Calculated properties

crystal & symmetry & case & functional & volume per atom [Å³/atom] \\
\hline
tetragonal Gd$_2$Cu$_2$S$_5$ & P4$_2$/m & - & HSEsol & 20.0 \\
BeGeP4SnZn & Ama2 & - & PET-MAD-S 1.6 (machine-learned potential) & 20.1 \\
cubic W$_3$Pb & Pm$\bar{3}$n & (111) in-plane biaxial strain of +0.5% & PET-OMat-S (machine-learned potential) & 17.7 \\
hexagonal Zr$_6$AlGaP & P$\bar{6}$ & - & r2SCAN & 20.2 \\
rhombohedral InGa$_3$Al$_3$As$_7$ & R3m & - & GFN1-xTB (tight binding) & 23.2 \\
tetragonal CoNiAgAl$_3$ & I4/mmm & I4/mmm ordered phase, 100% dissimilar pairs & PBEsol & 13.0 \\
rhombohedral Ru$_3$Ge$_4$ & R$\bar{3}$m & - & PBEsol & 15.9 \\
monoclinic Ca$_5$Pt$_4$ & C2/m & (001) in-plane biaxial strain of +1.5% & PBEsol & 23.6 \\
triclinic PdPt$_3$Si$_4$ & P$\bar{1}$ & - & PET-OMat-S (machine-learned potential) & 15.3 \\
orthorhombic TiVB$_2$ & Pmc2$_1$ & at a pressure of 15 GPa & r2SCAN & 9.3 \\
WPt3Se8 & C2/m & - & r²SCAN+rVV10 & 21.6 \\
hexagonal Ti$_4$CdC$_3$ & P6$_3$/mmc & - & r2SCAN & 12.6 \\